Computed values

compound & space group & method & remark & formation energy [eV per atom] & experiment \\
\hline
LiAg2Al3O6 & C2/m & r2SCAN meta-GGA & - & -2.35 & - \\
Mg-Y-Zn compound Mg3YZn4 & #123 & OFR2 & - & -0.18 & - \\
Ta-Ir compound TaIr5 & #65 & r2SCAN meta-GGA & - & -0.45 & - \\
scandium iridium silicide (ScIrSi) & #189 & MS1 & doubtful: it includes the strain energy of another functional's geometry & -1.04 & - \\
BaMg6Al2 & P4/mmm & r2SCAN meta-GGA & - & -0.09 & - \\
CaNi2InZn2 & P-3m1 & MACE-MPA-0 (machine-learned potential) & - & -0.19 & - \\
Ti2Ni5Pd & I4/mmm & DFT-LDA & doubtful: it includes the strain energy of another functional's geometry & -0.50 & - \\
Li2CaGeSe2S2 & #42 & DFT (PBEsol) & - & -1.16 & - \\
Na3HCl2 & #164 & DFT-LDA & doubtful: it includes the strain energy of another functional's geometry & -1.37 & - \\
Zn3Al & Pm-3m & HSE06 hybrid DFT & - & 0.04 & - \\
Ga5Sb3Te3 & #25 & PET-MAD-S 1.6 (machine-learned potential) & - & -0.31 & - \\
Mo2S2SeTe & P3m1 & r2SCAN+rVV10 & - & -0.53 & - \\
orpiment (As2S3) & P21/c & DFT-LDA & doubtful: it relaxed to a cell whose proportions differ from the given one's by over 8% & -0.22 & formation enthalpy -22.156 kcal/mol (orpiment, 298 K) \\
magnesium zirconium oxide (Mg2ZrO4) & #55 & r2SCAN meta-GGA & - & -3.19 & - \\
Nb-Mo-In compound Nb2MoIn9 & #69 & PET-OMat-S (machine-learned potential) & - & 0.15 & - \\
LiHgBiF6 & P3 & SevenNet-l3i5 (machine-learned potential) & - & -2.22 & - \\